## HfS2 [Fd-3m], interstitial Li
HSE06 results
transition level above valence band (+1/0): 1.43 eV
transition level below conduction band (+1/0): 0.00 eV

## Sr4BiI5 [C2/m], point defect C_{Bi}
r2SCAN+rVV10 with HSE06 band edges results
remark: further charges may be stable
transition level above valence band (0/-1): 0.79 eV
transition level below conduction band (0/-1): 1.19 eV